Compound; System; Theory; Remark; Result
amorphous InGaZnO₄ with a low mass density of 5.24 g cm⁻³; "O atom (neighbours Ga at 1.89 Å (which has 4 O), In at 2.12 Å (3 O), In at 2.15 Å (5 O); 3.39 Å from the defect) at an O vacancy (charge 0; the missing O was bonded to 2 In and 2 Zn; nearest metals In at 1.5 Å, Zn at 2.3 Å, In at 2.3 Å, Zn at 3.3 Å and Ga at 3.4 Å)"; HSE06 on r²SCAN geometries; "such values missed their lab check; a learned potential made the glass"; "electric quadrupole coupling constant C_Q of the O-17 nucleus 2.71 MHz; quadrupolar asymmetry parameter ηQ 0.34"
a-InGaO (In:Ga = 3:1); "O atom (bonded to 3 In; 3.44 Å from the defect) at interstitial H (charge +1; as a hydroxyl; nearest metals In at 2.6 Å, In at 2.7 Å, In at 2.8 Å, In at 2.9 Å and In at 3.0 Å)"; r²SCAN; "such values missed their lab check; a learned potential made the glass; includes a lasting rearrangement of the glass"; "electric quadrupole coupling constant C_Q of the O-17 nucleus 3.69 MHz; quadrupolar asymmetry parameter ηQ 0.80"
In-Ga-Zn oxide (amorphous, 5:1:6 metal atomic ratio); O atom (bonded to 1 Ga and 2 Zn at 1.83 to 1.98 Å), no defects, quench #1; r²SCAN; "such values missed their lab check; a learned potential made the glass"; "electric quadrupole coupling constant C_Q of the O-17 nucleus -4.15 MHz; quadrupolar asymmetry parameter ηQ 0.78"
In-Ga-Zn oxide (amorphous, 2:1:1 metal atomic ratio); O atom (bonded to 1 In, 1 Ga and 2 Zn at 1.83 to 2.22 Å), no defects, quench #7; LAK on r²SCAN geometries; "such values missed their lab check; a learned potential made the glass"; electric quadrupole coupling constant C_Q of the O-17 nucleus 1.91 MHz